Computed values

At the scalar-relativistic LDA level, an isolated neutral Os–Bi atom pair (lowest-lying state found, unrestricted orbitals) (remark: unlike r2SCAN's) shows a number of unpaired electrons (nα − nβ) at r = 0.45 Å of 3.
According to r2SCAN+rVV10, Sr-doped tetragonal (P42/nmc) ZrO2 with Sr on 3.12% of cation sites and compensating vacancies on 1.56% of O sites (Zr31SrO63 SQS supercell, one configuration, matched to the polar phase's (111) plane at -1% biaxial strain, own lowest-energy orientation) has an average effective coordination number of Sr of 6.9, an average bond distance of Sr to its bonded neighbors of 2.442 Å, an average effective coordination number of Zr of 6.6, an average bond distance of Zr to its bonded neighbors of 2.151 Å, an average effective coordination number of O of 3.3 and an average bond distance of O to its bonded neighbors of 2.154 Å.
According to r2SCAN+SOC + Boltzmann transport with a constant mean free path, YAu3 (space group Pmmn, #59) (r²SCAN meta-GGA geometry, axes labelled b, c, a from longest to shortest) (remark: the same calculation in r2SCAN missed its lab check; the mean Hall coefficient's sign depends on the scattering that is assumed) has an ordinary RH at 295 K (H ∥ a, low-field limit, negative if electron-like) of -1.75 ×10⁻¹⁰ m³/C, an ordinary RH at 295 K (H ∥ b, low-field limit, negative if electron-like) of 0.494 ×10⁻¹⁰ m³/C, a low-field ordinary RH (295 K, H ∥ c) of 3.67 ×10⁻¹⁰ m³/C and an orientationally averaged weak-field ordinary Hall coefficient at 295 K of 0.805 ×10⁻¹⁰ m³/C.
At the rev-vdW-DF2 level, atomic F adsorbed on Mo(110) precovered with 6.2 O per nm² (1.12 nm² cell) shows a d_min(F–Mo), adsorbate F to surface Mo of 2.13 Å.